palladium selenide (Pd₁₆Se₇) (No. 217)
functional: HSE06
maximum on-site magnetic moment: 0.29 Bohr magnetons
Js: 0.09 T

FeGe₁₆Si₆O₄₄(PO₄) (No. 5)
functional: r²SCAN
D_calc: 3.79 g cm⁻³
formation energy with respect to competing phases: 72 meV/atom
cohesive energy of the solid: 5.33 eV per atom

LiTaB3 (R-3m)
functional: r²SCAN
D_calc: 7.07 g cm⁻³
formation energy with respect to competing phases: 28 meV/atom
cohesive energy of the solid: 6.19 eV per atom
Fermi-level density of states: 0.21 per eV per atom

lutetium scandium indium oxide (LuScIn₄O₄) (No. 166)
functional: r²SCAN
net magnetic moment μ: 0.00 Bohr magnetons per atom

AgGa₁₁O₁₂F₁₂ (No. 5)
functional: r²SCAN
D_calc: 5.49 g cm⁻³
formation energy with respect to competing phases: 41 meV/atom
cohesive energy of the solid: 4.42 eV per atom

Ta₄AsSe (No. 51)
functional: r²SCAN+rVV10, with faces that a learned potential relaxed and DFT didn't
E_form of a 5 nm particle from MLFF-relaxed slabs not re-relaxed in DFT: -0.318 eV per atom

gadolinium diiodide (No. 164)
functional: r²SCAN+rVV10
D_calc: 6.15 g cm⁻³
formation energy with respect to competing phases: 93 meV/atom
cohesive energy of the solid: 3.81 eV per atom
Fermi-level density of states: 0.65 per eV per atom

Cu2As (P4/nmm)
functional: r²SCAN
D_calc: 8.02 g cm⁻³
formation energy with respect to competing phases: 10 meV/atom
cohesive energy of the solid: 3.54 eV per atom
Fermi-level density of states: 0.32 per eV per atom

W-Zn-Ga compound WZnGa₂ (No. 139)
functional: r²SCAN+rVV10
net magnetic moment μ: 0.00 Bohr magnetons per atom

Ho-Tm-Os-Al compound Ho₅Tm₃Os₂Al₂ (No. 216)
functional: r²SCAN
G-modulus: 25 GPa
Young's modulus: 67 GPa

beryllium aluminum nitride (Be₃AlN₃) (No. 194)
functional: r²SCAN
K0: 238 GPa

aluminum arsenate (No. 65)
functional: r²SCAN
formation enthalpy: -2.17 eV per atom
experiment: AlAsO4 (P3121): formation enthalpy -1431.1 kJ/mol (298.15 K)

magnesium molybdenum nitride (MgMoN₂) (No. 194)
functional: mBJ
theoretical TB-mBJ bandgap: 0.97 eV

titanium tin oxide (Ti₂SnO₅) (No. 63)
functional: r²SCAN
theoretical minimum direct band gap: 1.64 eV

copper(I) perrhenate (No. 14)
functional: r²SCAN+U+rVV10
net magnetic moment μ: 0.00 Bohr magnetons per atom

chalcopyrite BeCN₂
functional: r²SCAN+rVV10
K0: 335 GPa

neodymium scandium hafnium nitride (Nd₂Sc₁₃Hf₁₅N₃₀) (No. 12)
functional: r²SCAN
volume: 11.8 Å³ per atom

BHS (No. 160)
functional: the RPA on two polymorphs (on r²SCAN's orbitals)
energy above the other polymorph in the random phase approximation: 29 meV/atom

cesium lanthanum indium telluride (CsLa₄InTe₄) (No. 10)
functional: r²SCAN+rVV10
formation enthalpy: -1.53 eV per atom

Tl₃InTiGeO₁₀ (No. 31)
functional: HSE06
formation enthalpy: -1.44 eV per atom

W-Tc compound WTc₃ (No. 194), (101̄0) slab
functional: r²SCAN
surface energy: 2.51 J/m^2

Pm₂SiO₄Se (No. 57)
functional: HSE06
remark: 4f levels left out
theoretical band gap: 3.66 eV

Li₃In₃SiTe₄Se₄ (No. 3)
functional: derived from HSE06, and from the study of doping limits (r²SCAN+rVV10, against HSE06's band edges)
energy span from the hole-doping limit to the electron-doping limit: 0.75 eV

indium gallium arsenide (In₂GaAs₃) (No. 44), start: r²SCAN
functional: GW (G₀W₀@r²SCAN)
theoretical band gap: 0.49 eV